| formula | system | method | remark | C_Q (e²qQ/h) of ¹⁷O [MHz] |
|---|---|---|---|---|
| non-crystalline In-Zn oxide of metal composition In:Zn = 1:2 | O atom (bonded to 2 In and 2 Zn; 2.86 Å from the defect) at an O vacancy holding one H (charge -1; as H on metal; the missing O was bonded to 3 In and 1 Zn; nearest metals In at 2.2 Å, In at 2.2 Å, Zn at 2.3 Å, In at 2.3 Å and In at 3.1 Å) | HSE06 on r2SCAN geometries | such values missed their lab check; a learned potential made the glass; it may ionize in a larger cell; metals trap two of the electrons, and in HSE06 such forms are almost never as stable as charge +1 | -2.86 |